Calculated properties

compound; space group; theory; result
CaBe2As2; Pnma; r²SCAN+rVV10; "shear modulus 47 GPa; Young's modulus 116 GPa"
CsSc3Te5; Pnma; r²SCAN+rVV10; volume 33.0 Å³ per atom